Computed values

- monoclinic HfO2 (No. 14), nearest-neighbor Ta(Hf)–In(Hf) pair, in its lowest form at each charge: HSE06 (remark: the supercell may bias an open shell's anisotropy; not checked against measurements) lowest principal value of the elastic dipole (positive if it expands the crystal) (charge -1, Fermi level at the valence band top) -0.9 eV, middle principal value of the elastic dipole (positive if it expands the crystal) (charge -1, Fermi level at the valence band top) 1.6 eV, highest principal value of the elastic dipole (positive if it expands the crystal) (charge -1, Fermi level at the valence band top) 4.9 eV
- (101)-oriented alpha-cristobalite SiO2 with 4.9 Q3 Si-OH surface sites per nm², band of the Si-O stretch of OH bonded to Si (the lower in wavenumber of 2 such; one mode per cell) at the reacting site after the step O-SiMe3* + SiH(NMe2)3 → O-SiH(NMe2)2* + SiMe3(NMe2) (earlier: SiMe3(NMe2) binds at O-H and loses NMe2 as HNMe2), 1.6 nm² cell: r2SCAN+rVV10 (remark: not checked against measurements; the product may have lower forms) infrared intensity (per cell, field normal to the surface) 39 km/mol